First-principles data

Q: What does r²SCAN give for HgGa<sub>2</sub>Te<sub>2</sub>Se<sub>2</sub> [P1]?
A: The conduction-band effective mass is 0.12 m_e.

Task: estimate the GGA-PBEsol result for NiGe [C2/m] (+1.5% (001) biaxial strain, out-of-plane dimension fixed).
Answer: mean density of states in a window of roughly ±0.2 eV centred on E<sub>F</sub> 0.414 states/eV per atom, energy relative to the unstrained structure 6.256 meV/atom and half-trace of the in-plane stress tensor (compression negative) 4.877 GPa